LAK on r2SCAN geometries predicts that an O atom (neighbours Ga at 1.84 Å (which has 3 O), In at 2.06 Å (5 O), In at 2.11 Å (6 O); 2.64 Å from the defect) at an O vacancy (charge +1; the missing O was bonded to 1 In, 2 Ga and 1 Zn; nearest metals Ga at 1.8 Å, Zn at 2.1 Å, In at 2.3 Å, Ga at 2.3 Å and Ga at 3.4 Å) in InGaZnO4 (amorphous) (remark: not checked against measurements; a learned potential made the glass; it may ionize in a larger cell; this form is never the stable one in HSE06) has a ¹⁷O isotropic hyperfine coupling constant of -48.1 MHz, a ¹⁷O hyperfine coupling Axx (smallest-magnitude principal value) of -39.4 MHz, a principal ¹⁷O HFCC (middle in magnitude) of -39.4 MHz and a largest-magnitude principal value of the ¹⁷O hyperfine tensor of -65.5 MHz.